Computed values

Crystal  Symmetry  System  Method  Remark  Net magnetic moment [μB/atom]
tetragonal Hf4CoAg(110) surface  P4/mmm, tetragonal  4.5 Å film  mBEEF  -  0.00
BaSr2CrF8  P-1  (110) surface, 10.6 Å film  r2SCAN  -  0.33
tetragonal HfZrCoSi2(100) surface  I-4m2, tetragonal  5.7 Å film  PBEsol  -  0.00
Y2MnAsO8  I-4m2  -  optPBE-vdW  -  0.17
trigonal TlMnVCl6(11-20) surface  P312, trigonal  6.3 Å film  r2SCAN  -  0.78
L12-ordered Fe3Pt(311) surface  -  6.6 Å film  r²SCAN+rVV10  -  2.40
NiTaO4  I41md  -  N12-SX  -  0.17
rhombohedral IrCo7(11-20) surface  R-3m, rhombohedral  6.3 Å film  r2SCAN  doubtful: the cells may be in different spin or electronic states, so their differences needn't come from the stated change  1.71
monoclinic FeNi4Al(100) surface  C2/m, monoclinic  3.8 Å film  HSE06  -  1.04
cubic HfFeRhAl(110) surface  F-43m, cubic  10.8 Å film  PBEsol  -  0.15
monoclinic Mo4ReS9Te  Cm, monoclinic  -  r²SCAN+D3(BJ)  -  0.04
cubic Fe4Ir4Mn4Al3Ga  P-43m, cubic  -  r2SCAN  -  1.74
BaFeTeO6  P312  (11-20) surface, 5.1 Å film  HISS  -  0.44
Ni3Cu  Imm2  (100) surface, 6.1 Å film  HSE06  -  0.69
monoclinic Ba3IrO6(010) surface  C2/m, monoclinic  9.0 Å film  PBEsol  not the ground state; doubtful: the cell isn't fully relaxed  0.10
monoclinic NbVS4  C2/m, monoclinic  -  rVV10  -  0.27
BaAg2VS4  I222  (010) surface, 3.5 Å film  LDA+SOC  -  0.12
tetragonal MnRuSe2  P-4m2, tetragonal  nanosheet, 2 layers  rVV10  -  0.52
monoclinic BaSrCo4O6  C2/m, monoclinic  -  PBEsol  doubtful: it relaxed to a cell whose proportions differ from the given one's by over 8%  0.42
tetragonal USbS  P4/nmm, tetragonal  -  HSE06  -  0.97
Fe3AlGe  -  (10-11) film, about 8 Å thick (on the ordered crystal's own axes), with Ga for the outermost Al  r2SCAN  -  1.41
Ag3MnF7  -  (010) thin film, about 11 Å thick (on the ordered crystal's own axes), with Na for the outermost Ag  vdW-DF2  -  0.27
orthorhombic CoCrAs2(100) surface  Pmn2_1, orthorhombic  3.5 Å film  r²SCAN+rVV10  -  1.01
orthorhombic Fe3B4  Immm, orthorhombic  -  PBEsol  -  0.49